DFT results

According to LDA, an IrNiCu4(101) slab in P4/mmm (10.1 Å film) has a DOS within ~0.2 eV of E_F of 0.893 states/eV per atom.
According to r²SCAN, the (100) surface of PuPd2Si2 in I4/mmm (4.0 Å film) (remark: not the ground state) has a DOS within ~0.2 eV of E_F of 0.911 states/eV per atom, a spin polarisation near the Fermi level of 15.66 % and a max. atomic spin moment m_s of 5.283 Bohr magnetons.
At the HSE06 level, nickel bismuthide (NiBi) in Cmcm shows a DOS within ~0.2 eV of E_F of 0.440 states/eV per atom and an average electron speed at the Fermi level of 7.561 10⁵ m/s.
At the r2SCAN+D3(BJ) level, a sheet of VSiTe in P4/nmm (2 layers) shows a DOS within ~0.2 eV of E_F of 0.563 states/eV per atom.
At the vdW-DF2 level, the (100) surface of TiRhPtZn in I-4m2 (6.0 Å film) shows a DOS within ~0.2 eV of E_F of 0.869 states/eV per atom.
According to LDA, a Zr2Co2Al(010) slab in Immm (13.0 Å film) has a DOS within ~0.2 eV of E_F of 0.870 states/eV per atom.
At the r2SCAN+SOC level, a WTaAs3(001) slab in C2/m (8.0 Å film) shows a DOS within ~0.2 eV of E_F of 0.493 states/eV per atom.
At the HSE06 level, Sc2MnFeCGe2 in Cm shows a DOS within ~0.2 eV of E_F of 0.359 states/eV per atom, a spin polarisation near the Fermi level of 27.41 % and a max. atomic spin moment m_s of 2.668 Bohr magnetons.
At the r2SCAN+D3(BJ) level, a sheet of Hf2TiTe6 in R-3 (1 layer) (remark: doubtful: the k-mesh, or the interpolation on it, may be too coarse) shows a DOS within ~0.2 eV of E_F of 0.374 states/eV per atom.
According to HSE06, a Pt4Cu5Al(100) slab in P-1 (8.4 Å film) has a DOS within ~0.2 eV of E_F of 0.243 states/eV per atom.
At the r2SCAN+rVV10 level, an Y3IrNi2Al3(10-10) slab in P-62m (18.1 Å film) shows a DOS within ~0.2 eV of E_F of 0.820 states/eV per atom.
According to HSE06, a Co2Pt2NiAl(110) slab in P4mm (3.8 Å film) has a DOS within ~0.2 eV of E_F of 0.244 states/eV per atom and a max. atomic spin moment m_s of 2.594 Bohr magnetons.
At the HISS level, a NbWMo4(100) slab in Cmm2 (7.9 Å film) shows a DOS within ~0.2 eV of E_F of 0.632 states/eV per atom.
At the PBEsol level, a (10-10) film of BaCu2Al (about 7 Å thick (on the ordered crystal's own axes)) shows a DOS within ~0.2 eV of E_F of 0.548 states/eV per atom.
According to LDA, Ti3In in I4/mmm has a DOS within ~0.2 eV of E_F of 1.010 states/eV per atom and an average electron speed at the Fermi level of 2.318 10⁵ m/s.
At the HSE06 level, the (010) surface of La2CoPtGe4 in Amm2 (4.3 Å film) shows a DOS within ~0.2 eV of E_F of 0.426 states/eV per atom.
At the LDA level, a rock-salt chromium nitride(001) slab (6.1 Å film) (remark: not the ground state) shows a DOS within ~0.2 eV of E_F of 0.931 states/eV per atom, a spin polarisation near the Fermi level of 28.41 %, a max. atomic spin moment m_s of 1.677 Bohr magnetons, an E_MAE (easy axis > 0) of 0.013 meV/atom, an areal magnetocrystalline anisotropy energy density of the film (easy axis positive) of 0.155 mJ/m² and an orbital moment m_orb of the most strongly magnetic element of -0.027 Bohr magnetons.
According to r2SCAN+D3(BJ)-ATM, the (010) surface of In4AsSb3 in C2/m (10.4 Å film) has a DOS within ~0.2 eV of E_F of 0.435 states/eV per atom.
At the vdW-DF-cx level, an Ag5Al4(110) slab in I4/mmm (12.3 Å film) (remark: doubtful) shows a DOS within ~0.2 eV of E_F of 0.307 states/eV per atom.
At the HSE06 level, Au2Cu3Al2 in C2/m shows a DOS within ~0.2 eV of E_F of 0.212 states/eV per atom.
At the HSEsol level, a Pd4Ag3Ga(100) slab in I4/mmm (6.2 Å film) shows a DOS within ~0.2 eV of E_F of 0.209 states/eV per atom.
At the r²SCAN level, the (001) surface of Y2GaTe in Cmcm (10.3 Å film) shows a DOS within ~0.2 eV of E_F of 0.677 states/eV per atom.
According to PBEsol+D3(BJ)-ATM, a U2N2Te(101) slab in I4/mmm (7.3 Å film) has a DOS within ~0.2 eV of E_F of 1.725 states/eV per atom, a spin polarisation near the Fermi level of 98.80 % and a max. atomic spin moment m_s of 1.516 Bohr magnetons.
According to BLYP, a Li2BaMg2Si2(10-10) slab in R-3m (3.9 Å film) has a DOS within ~0.2 eV of E_F of 0.267 states/eV per atom.